Calculations on calcium tin oxide (Ca2SnO4) in Pbam, No. 55 with BLYP (remark: doubtful: it includes the strain energy of another functional's geometry) yield a formation energy of -2.58 eV/atom. Calculations on IrCuAl6 in P-6m2 (at 10 GPa) with GGA-PBE yield a change in volume of -7.123 %.